Relaxed structures from a DFT study of a Ge dangling bond (backed by two Ge and one O) near the interface of HfO2 on Ge(001)

They can include metastable forms and reference structures, such as a clean host or a free molecule. Learned potentials proposed many of the starting structures, and made any amorphous part.

A reaction's end (Ge88H6Hf37O87), relaxed in r2SCAN:
218
Lattice="11.3521 0 0 0 11.3521 0 -0.0988 -0.4446 27.7928" pbc="T T T"
H 1.726 7.339 0.185
Ge 0.308 2.415 0.467
Ge 8.131 5.49 0.519
Ge 5.841 7.935 0.498
Ge 10.989 8.912 0.507
Ge 2.632 0.038 0.616
Ge 3.31 4.945 0.609
Ge 5.125 3.195 0.658
H 1.327 7.043 0.748
Ge 8.624 0.016 0.769
Ge 9.801 7.004 1.64
Ge 6.984 9.803 1.757
Ge 4.177 1.366 1.944
Ge 1.437 4.083 1.906
Ge 4.179 6.866 1.925
Ge 1.3 9.93 2.025
Ge 10.043 1.422 2.097
Ge 6.92 4.087 2.056
Ge 11.278 5.608 3.142
Ge 8.469 8.433 3.219
Ge 5.609 11.226 3.248
Ge 2.772 8.407 3.276
Ge 2.756 2.691 3.434
Ge 8.485 2.776 3.396
Ge 11.338 -0.053 3.537
Ge 5.629 5.609 3.457
Ge 7.054 1.272 4.707
Ge 9.907 4.259 4.731
Ge 1.342 6.976 4.661
Ge 4.203 9.847 4.718
Ge 4.195 4.145 4.792
Ge 7.08 7.07 4.759
Ge 9.85 9.812 4.755
Ge 1.406 1.351 4.921
Ge 5.661 2.726 6.139
Ge 2.77 5.599 6.128
Ge 11.312 8.4 6.12
Ge 2.848 -0.099 6.231
Ge 8.461 -0.095 6.157
Ge 11.306 2.827 6.204
Ge 8.5 5.663 6.175
Ge 5.646 8.472 6.164
Ge 7.07 4.186 7.539
Ge 4.196 7.024 7.536
Ge 4.284 1.346 7.62
Ge 9.874 1.357 7.563
Ge 1.401 4.231 7.612
Ge 9.924 7.047 7.62
Ge 1.376 9.815 7.559
Ge 7.076 9.876 7.604
Ge 11.317 -0.084 8.945
Ge 5.629 5.609 8.941
Ge 5.703 -0.061 9.035
Ge 2.85 2.803 8.991
Ge 8.497 2.81 8.981
Ge -0.004 5.642 9.031
Ge 2.791 8.419 8.985
Ge 8.526 8.501 9.026
Ge 1.399 1.344 10.313
Ge 7.059 7.044 10.331
Ge 7.129 1.389 10.426
Ge 4.242 4.241 10.447
Ge 9.951 4.197 10.411
Ge 4.236 9.84 10.352
Ge 1.375 7.069 10.482
Ge 9.956 9.915 10.494
Ge 2.825 -0.059 11.696
Ge 8.527 5.7 11.733
Ge 0.032 2.723 11.781
Ge 5.692 2.793 11.815
Ge 5.633 8.419 11.766
Ge 8.604 0.067 11.899
Ge 2.755 5.617 11.883
Ge 0.026 8.517 11.977
Ge 4.164 1.383 13.117
Ge 7.28 4.134 13.128
Ge 7.056 9.961 13.076
Ge 1.329 4.166 13.267
Ge 4.197 7.031 13.26
Ge 9.912 7.036 13.321
Ge 1.534 9.998 13.316
Ge 10.092 1.405 13.422
Ge 5.905 5.691 14.303
Ge 5.522 -0.103 14.44
Ge 10.831 5.133 14.506
Ge 8.222 8.406 14.517
Ge 2.696 2.625 14.617
Ge 9.127 3.344 14.581
Ge 3.219 8.821 14.643
O 6.798 7.269 14.712
Ge 0.41 0.214 14.881
O 4.411 10.084 15.274
H 6.308 0.601 15.558
O 1.627 1.439 15.571
O 3.849 3.211 15.743
H 11.29 5.402 15.925
O 5.883 5.274 16.03
O 2.589 8.544 16.229
O 8.085 8.863 16.24
O 8.7 3.073 16.277
O 3.056 5.786 16.256
O 11.032 10.843 16.273
O 8.503 5.989 16.669
Hf 6.635 7.166 16.861
O 0.01 7.962 17.032
O 5.008 8.128 17.198
O 4.345 0.664 17.449
Hf 4.069 4.492 17.359
Hf 1.891 6.953 17.399
O 8.103 0.593 17.522
O 5.806 3.092 17.508
Hf 7.52 4.224 17.464
Hf 4.108 9.868 17.615
O 2.145 10.671 17.572
Hf 2.424 1.282 17.948
O 2.33 3.329 17.903
O 0.322 5.675 17.853
Hf 0.326 9.77 17.957
Hf 6.246 1.206 18.073
Hf 8.159 9.913 18.096
O 6.177 10.372 18.104
Hf 9.886 6.745 18.165
O 5.878 5.692 18.361
O 7.672 7.784 18.521
Hf 9.732 1.601 18.586
O 0.495 1.28 18.669
O 9.935 10.901 18.706
O 2.881 5.654 18.799
O 10.483 3.548 18.882
O 1.993 8.376 18.855
O 8.019 2.76 18.971
O 8.345 5.293 18.96
O 9.984 8.62 19.003
Hf 1 4.248 19.143
O 4.097 9.93 19.638
O 2.852 1.093 19.911
Hf 6.835 6.501 19.938
O 5.819 0.948 19.984
O 4.252 3.692 19.953
O 0.643 10.264 19.999
O 10.288 6.132 20.072
O 7.896 10.209 20.144
Hf 9.158 4.106 20.45
O 10.026 1.589 20.646
O 6.025 8.21 20.567
O 1.211 2.914 20.739
Hf 2.475 9.133 20.711
Hf 9.829 9.88 20.688
Hf 0.87 0.908 20.836
Hf 3.435 5.411 20.789
Hf 5.878 10.277 20.786
O 1.334 5.411 20.877
Hf 4.446 2.054 21.009
O 7.906 5.505 21.328
O 3.357 7.368 21.269
O 5.394 5.786 21.433
O 9.378 8.286 21.801
O 10.508 4.388 21.93
Hf 10.909 6.613 21.923
O 0.78 8.319 21.944
O 8.123 3.099 22.016
O 1.944 10.852 22.047
O 4.154 9.561 22.08
O 10.736 -0.335 22.168
O 5.353 0.336 22.386
Hf 5.113 7.755 22.401
O 3.154 1.766 22.522
Hf 1.015 3.925 22.516
O 3.057 4.43 22.544
O 8.09 0.279 22.562
O 5.34 3.13 22.625
Hf 9.447 1.657 22.722
Hf 6.79 4.518 22.713
O 6.696 9.267 22.77
O 0.298 1.937 23.067
Hf 0.588 9.797 23.348
Hf 3.566 -0.134 23.372
O 6.716 6.728 23.36
O 0.807 5.824 23.456
O 9.549 6.402 23.457
Hf 8.341 8.147 23.666
Hf 6.741 -0.227 23.956
Hf 3.764 3.232 24.012
O 10.268 9.012 24.235
O 2.428 9.659 24.216
O 4.529 7.453 24.325
O 9.532 3.316 24.425
O 1.685 3.626 24.565
O 7.302 4.624 24.641
O 9.571 0.823 24.716
O 4.892 10.429 24.755
O 2.886 1.348 24.914
O 4.752 4.717 24.912
O 0.386 -0.294 25.034
O 6.924 1.536 24.975
Hf 0.889 1.667 25.042
O 8.015 9.834 24.981
Hf 9.275 5.307 25.091
Hf 6.025 6.271 25.279
Hf 1.417 5.654 25.394
O 8.079 6.988 25.483
Hf 3.653 8.842 25.588
Hf 9.859 10.37 25.676
Hf 8.545 2.218 25.813
O 2.128 7.466 25.849
O 10.985 5.627 26.106
H 0.912 8.212 26.295
O 10.991 2.3 26.619
O 0.074 8.704 26.632
O 5.215 7.801 26.651
O 2.568 4.745 26.822
O 8.583 4.078 26.939
O 8.564 0.512 27.065
H 5.52 2.345 27.055
O 3.284 9.909 27.252
O 1.429 0.79 27.619
O 6.657 6.026 27.61
O 9.623 9.697 27.78

A reaction's end (Ge88H6Hf37O87), relaxed in HSE06:
218
Lattice="11.3521 0 0 0 11.3521 0 -0.0988 -0.4446 27.7928" pbc="T T T"
Ge 0.302 2.337 0.49
Ge 5.818 7.895 0.515
Ge 8.095 5.448 0.555
Ge 10.933 8.61 0.63
Ge 5.024 3.165 0.672
Ge 3.23 4.958 0.665
Ge 8.742 11.121 0.724
Ge 2.624 11.313 0.653
Ge 6.986 9.727 1.778
Ge 1.382 4.028 1.941
Ge 9.674 6.92 1.858
Ge 4.132 1.321 1.982
Ge 6.865 4.015 2.044
Ge 4.16 6.832 1.96
Ge 1.251 9.797 1.99
Ge 10.038 1.285 2.081
Ge 11.226 5.524 3.214
Ge 5.602 11.183 3.246
Ge 2.737 8.345 3.294
Ge 8.364 8.363 3.344
Ge 8.454 2.677 3.352
Ge 2.713 2.643 3.468
Ge 5.602 5.545 3.473
Ge -0.008 11.197 3.537
Ge 7.037 1.216 4.715
Ge 9.859 4.151 4.744
Ge 1.315 6.914 4.685
Ge 4.181 9.792 4.713
Ge 4.165 4.096 4.811
Ge 6.999 6.996 4.84
Ge 9.825 9.756 4.781
Ge 1.368 1.276 4.935
Ge 5.644 2.677 6.144
Ge 11.292 8.346 6.138
Ge 11.268 2.75 6.22
Ge 2.747 5.555 6.15
Ge 8.471 5.586 6.19
Ge 5.583 8.425 6.205
Ge 2.833 11.2 6.234
Ge 8.445 11.215 6.174
Ge 4.26 1.301 7.619
Ge 9.845 1.307 7.598
Ge 7.043 4.132 7.561
Ge 1.368 4.176 7.607
Ge 4.147 6.986 7.577
Ge 9.901 6.987 7.62
Ge 1.357 9.77 7.569
Ge 7.045 9.835 7.605
Ge 5.606 5.572 8.949
Ge 5.679 -0.096 9.036
Ge 11.305 -0.126 8.958
Ge 2.829 2.767 8.983
Ge 8.478 2.774 9.01
Ge -0.02 5.595 9.032
Ge 2.759 8.392 9.02
Ge 8.508 8.461 9.01
Ge 1.384 1.32 10.314
Ge 7.044 7.017 10.315
Ge 7.092 1.356 10.43
Ge 4.211 4.208 10.443
Ge 9.944 4.169 10.43
Ge 4.215 9.826 10.372
Ge 1.345 7.027 10.492
Ge 9.934 9.871 10.486
Ge 2.814 -0.051 11.716
Ge 8.522 5.697 11.722
Ge 0.035 2.698 11.798
Ge 5.665 2.778 11.813
Ge 5.633 8.396 11.753
Ge 8.575 0.033 11.872
Ge 2.749 5.596 11.887
Ge 0.002 8.482 11.971
Ge 7.256 4.138 13.093
Ge 7.045 9.937 13.068
Ge 4.163 1.387 13.159
Ge 4.203 7.02 13.242
Ge 1.332 4.158 13.291
Ge 9.892 7.022 13.328
Ge 1.504 9.976 13.289
Ge 10.034 1.38 13.384
Ge 5.917 5.698 14.31
Ge 5.522 -0.13 14.445
Ge 9.079 3.328 14.537
Ge 10.798 5.101 14.497
Ge 8.214 8.405 14.528
Ge 3.229 8.834 14.589
Ge 2.638 2.578 14.674
O 6.791 7.272 14.716
Ge 0.309 0.161 14.819
O 4.396 10.074 15.253
O 1.479 1.408 15.486
H 6.333 0.551 15.559
H 11.253 5.351 15.923
O 5.901 5.249 16.021
O 3.549 2.859 16.125
O 2.583 8.492 16.141
O 8.617 3.089 16.217
O 8.075 8.875 16.239
O 10.954 10.803 16.223
O 3.1 5.682 16.311
O 8.515 6.012 16.661
Hf 6.624 7.173 16.862
O 0.092 8 17.075
O 5.019 8.17 17.19
Hf 1.971 6.969 17.374
O 2.147 10.758 17.446
O 4.39 0.601 17.474
O 8.12 0.579 17.535
O 5.787 3.091 17.53
Hf 7.508 4.242 17.458
Hf 4.031 4.437 17.525
Hf 4.043 9.844 17.694
Hf 2.489 1.399 17.758
O 0.367 5.705 17.76
Hf 0.369 9.842 17.9
Hf 6.268 1.196 18.084
O 2.244 3.411 18.108
Hf 9.927 6.749 18.118
Hf 8.185 9.908 18.126
O 6.213 10.366 18.275
O 5.904 5.709 18.36
O 7.672 7.798 18.507
O 0.529 1.249 18.6
Hf 9.752 1.609 18.587
O 2.272 8.493 18.735
O 9.973 10.91 18.726
O 10.488 3.558 18.835
O 2.895 5.74 18.848
O 8.033 2.778 18.934
O 8.375 5.314 18.948
O 9.979 8.614 18.962
Hf 0.913 4.402 19.229
O 4.124 10.043 19.696
O 2.882 1.198 19.793
O 4.298 3.764 19.902
Hf 6.869 6.533 19.93
O 0.718 10.229 19.934
O 5.865 1.023 20.002
O 10.42 6.085 20.002
O 7.99 10.212 20.186
Hf 9.183 4.11 20.425
O 10.044 1.688 20.618
O 6.054 8.246 20.56
Hf 0.964 0.955 20.664
Hf 2.543 9.165 20.698
Hf 9.926 9.831 20.659
O 1.201 2.965 20.752
Hf 3.473 5.458 20.812
Hf 5.957 10.325 20.762
O 1.379 5.488 20.945
Hf 4.458 2.11 20.973
O 7.966 5.552 21.305
O 3.402 7.405 21.284
O 5.441 5.825 21.424
O 9.422 8.26 21.804
O 10.538 4.434 21.908
Hf 10.926 6.621 21.93
O 0.777 8.374 21.886
O 8.159 3.147 21.997
O 1.995 10.894 21.972
O 10.767 -0.277 22.089
O 4.187 9.588 22.095
O 5.388 0.366 22.381
Hf 5.167 7.809 22.399
O 3.187 1.793 22.487
Hf 1.048 3.978 22.536
O 3.095 4.438 22.522
O 8.075 0.374 22.562
O 5.376 3.184 22.596
Hf 9.48 1.697 22.705
Hf 6.834 4.566 22.681
O 6.745 9.297 22.766
O 0.282 2.079 23.157
Hf 3.606 -0.096 23.338
Hf 0.625 9.869 23.278
O 6.744 6.765 23.355
O 0.828 5.875 23.454
O 9.571 6.395 23.48
Hf 8.383 8.142 23.673
Hf 6.786 -0.208 23.961
Hf 3.821 3.266 24.003
O 10.361 9.024 24.24
O 2.438 9.742 24.218
O 4.56 7.48 24.321
O 9.461 3.3 24.454
O 1.769 3.722 24.583
O 7.27 4.662 24.619
O 9.516 0.806 24.685
O 4.919 10.449 24.732
O 0.408 -0.109 24.86
O 2.965 1.437 24.899
Hf 0.972 1.798 25.047
O 4.731 4.746 24.96
O 8.073 9.821 24.95
O 6.921 1.498 25.103
Hf 9.248 5.293 25.109
Hf 6.032 6.287 25.278
Hf 1.439 5.758 25.409
O 8.081 6.989 25.487
Hf 3.705 8.881 25.569
Hf 9.906 10.408 25.638
O 2.1 7.589 25.813
Hf 8.579 2.162 25.857
O 10.984 5.612 26.05
H 1.081 10.236 26.147
H 1.079 8.666 26.237
O 0.571 9.503 26.531
O 11.01 2.262 26.64
O 5.205 7.789 26.671
O 2.484 4.901 26.916
O 8.574 4.067 26.961
O 8.709 0.347 27.063
H 5.408 2.306 27.067
O 3.352 9.958 27.237
H 0.02 7.346 27.275
O 6.659 6.017 27.632
O 1.449 0.743 27.656
O 9.666 9.405 27.684

A reaction's end (Ge88H6Hf37O87), relaxed in HSE06:
218
Lattice="11.3521 0 0 0 11.3521 0 -0.0988 -0.4446 27.7928" pbc="T T T"
H 1.725 7.337 0.215
Ge 0.319 2.404 0.477
Ge 8.133 5.495 0.52
Ge 5.845 7.94 0.5
Ge 10.994 8.905 0.512
Ge 2.64 0.03 0.623
Ge 3.302 4.952 0.62
Ge 5.116 3.202 0.669
Ge 8.639 -0.003 0.775
H 1.33 7.052 0.789
Ge 9.807 6.999 1.646
Ge 6.99 9.8 1.765
Ge 4.179 1.364 1.95
Ge 1.438 4.075 1.915
Ge 4.185 6.867 1.931
Ge 1.305 9.924 2.031
Ge 10.05 1.414 2.103
Ge 6.922 4.09 2.058
Ge 11.281 5.605 3.145
Ge 8.475 8.428 3.222
Ge 5.616 11.228 3.249
Ge 2.778 8.404 3.28
Ge 2.761 2.688 3.44
Ge 8.488 2.774 3.392
Ge -0.006 -0.056 3.544
Ge 5.634 5.609 3.461
Ge 7.06 1.273 4.705
Ge 9.909 4.258 4.73
Ge 1.346 6.973 4.661
Ge 4.208 9.846 4.717
Ge 4.2 4.144 4.792
Ge 7.086 7.07 4.763
Ge 9.854 9.809 4.756
Ge 1.411 1.349 4.928
Ge 5.667 2.724 6.137
Ge 2.775 5.598 6.126
Ge 11.317 8.397 6.119
Ge 2.856 -0.1 6.232
Ge 8.467 -0.094 6.154
Ge 11.309 2.829 6.203
Ge 8.505 5.661 6.176
Ge 5.651 8.474 6.163
Ge 7.073 4.185 7.537
Ge 4.199 7.025 7.532
Ge 4.29 1.347 7.62
Ge 9.878 1.358 7.56
Ge 1.404 4.232 7.609
Ge 9.929 7.047 7.619
Ge 1.381 9.813 7.555
Ge 7.08 9.879 7.599
Ge -0.031 -0.084 8.938
Ge 5.632 5.61 8.934
Ge 5.71 -0.06 9.033
Ge 2.853 2.805 8.986
Ge 8.502 2.811 8.978
Ge 0.003 5.643 9.029
Ge 2.796 8.419 8.982
Ge 8.531 8.505 9.02
Ge 1.402 1.345 10.305
Ge 7.061 7.049 10.318
Ge 4.242 9.841 10.347
Ge 7.135 1.39 10.423
Ge 4.243 4.245 10.44
Ge 9.956 4.198 10.405
Ge 1.381 7.071 10.48
Ge 9.96 9.918 10.488
Ge 2.829 -0.057 11.686
Ge 8.534 5.711 11.716
Ge 0.034 2.722 11.773
Ge 5.692 2.796 11.802
Ge 5.639 8.42 11.76
Ge 8.611 0.07 11.894
Ge 2.762 5.622 11.881
Ge 0.032 8.522 11.968
Ge 4.168 1.386 13.105
Ge 7.278 4.147 13.099
Ge 7.061 9.963 13.068
Ge 1.332 4.165 13.255
Ge 4.202 7.039 13.258
Ge 9.914 7.045 13.306
Ge 1.538 10.001 13.306
Ge 10.093 1.409 13.416
Ge 5.917 5.703 14.297
Ge 5.52 -0.105 14.428
Ge 10.826 5.132 14.484
Ge 8.228 8.41 14.511
Ge 2.693 2.621 14.605
Ge 9.111 3.354 14.551
Ge 3.219 8.826 14.644
O 6.814 7.27 14.705
Ge 0.416 0.215 14.87
O 4.407 10.09 15.257
H 6.311 0.6 15.54
O 1.626 1.44 15.542
O 3.835 3.221 15.729
H 11.283 5.401 15.904
O 5.892 5.282 16.018
O 8.653 3.102 16.23
O 2.593 8.542 16.225
O 8.105 8.869 16.228
O 3.061 5.791 16.256
O 11.064 10.824 16.258
O 8.511 6.003 16.674
Hf 6.649 7.174 16.854
O 0.028 7.955 17.04
O 5.028 8.147 17.182
Hf 4.067 4.489 17.34
Hf 1.9 6.954 17.402
O 8.119 0.61 17.545
O 4.354 0.677 17.462
O 5.808 3.101 17.513
Hf 7.519 4.237 17.464
Hf 4.134 9.88 17.617
O 2.164 10.675 17.581
O 2.34 3.321 17.907
O 0.334 5.669 17.851
Hf 2.435 1.278 17.972
Hf 0.345 9.767 17.953
Hf 6.256 1.216 18.084
Hf 8.169 9.922 18.09
O 6.194 10.395 18.073
Hf 9.902 6.741 18.162
O 5.9 5.704 18.348
O 7.671 7.803 18.515
Hf 9.74 1.602 18.619
O 0.502 1.28 18.685
O 9.951 10.898 18.701
O 2.888 5.642 18.798
O 10.491 3.548 18.883
O 2.003 8.377 18.857
O 8.031 2.781 18.967
O 8.357 5.311 18.957
O 9.991 8.619 18.989
Hf 1.011 4.247 19.144
O 4.123 9.923 19.638
O 2.855 1.09 19.928
Hf 6.845 6.517 19.93
O 5.825 0.946 19.992
O 4.255 3.689 19.978
O 0.652 10.26 19.998
O 10.304 6.132 20.073
O 7.913 10.214 20.139
Hf 9.171 4.131 20.447
O 6.04 8.22 20.581
O 10.028 1.596 20.659
O 1.209 2.913 20.744
Hf 2.49 9.138 20.708
Hf 9.85 9.867 20.674
Hf 0.87 0.907 20.84
Hf 3.445 5.411 20.792
Hf 5.898 10.284 20.81
O 1.349 5.402 20.877
Hf 4.456 2.052 21.028
O 7.909 5.521 21.318
O 3.367 7.372 21.271
O 5.403 5.798 21.425
O 9.394 8.288 21.805
O 10.518 4.403 21.934
Hf 10.917 6.615 21.931
O 0.788 8.326 21.945
O 8.135 3.125 22.009
O 4.159 9.568 22.079
O 1.947 10.855 22.052
O 10.737 -0.335 22.157
O 5.353 0.34 22.398
Hf 5.115 7.763 22.4
O 3.165 1.771 22.536
Hf 1.025 3.931 22.515
O 3.063 4.434 22.548
O 8.072 0.317 22.581
O 5.348 3.14 22.633
Hf 9.442 1.675 22.732
Hf 6.794 4.536 22.701
O 6.702 9.285 22.771
O 0.294 1.95 23.079
Hf 0.591 9.803 23.346
Hf 3.568 -0.133 23.38
O 6.715 6.741 23.354
O 0.815 5.825 23.456
O 9.555 6.411 23.463
Hf 8.35 8.15 23.666
Hf 6.743 -0.222 23.975
Hf 3.772 3.242 24.016
O 10.272 9.023 24.237
O 2.428 9.668 24.223
O 4.542 7.468 24.329
O 9.508 3.309 24.433
O 1.693 3.632 24.566
O 7.295 4.645 24.628
O 9.563 0.823 24.723
O 4.889 10.434 24.759
O 2.889 1.358 24.918
O 4.749 4.728 24.918
O 0.382 -0.285 25.031
O 6.919 1.529 25.019
Hf 0.898 1.673 25.044
O 8.02 9.833 24.98
Hf 9.267 5.305 25.089
Hf 6.027 6.28 25.274
Hf 1.418 5.656 25.399
O 8.076 6.991 25.474
Hf 3.652 8.843 25.594
Hf 9.86 10.374 25.676
Hf 8.548 2.205 25.832
O 2.131 7.466 25.851
O 10.98 5.62 26.093
H 0.915 8.207 26.308
O 11.008 2.291 26.632
O 0.079 8.689 26.643
O 5.215 7.8 26.659
O 2.554 4.76 26.841
O 8.576 4.085 26.938
O 8.576 0.496 27.078
H 5.505 2.348 27.064
O 3.295 9.906 27.262
O 1.436 0.78 27.646
O 6.674 6.046 27.625
O 9.631 9.683 27.784
